Simulation summary

| Formula | Space group | Case | Functional | Remark | Shortest Rh–P bond length, q = 0 [angstrom] | Magnitude of the Rh displacement from its lattice site for defect charge 0 [angstrom] |
|---|---|---|---|---|---|---|
| ordered In0.25Al0.75P | #215 | Rh(In) defect, alloy with ordered site occupancies | r2SCAN | this charge state isn't settled | 2.34 | 0.01 |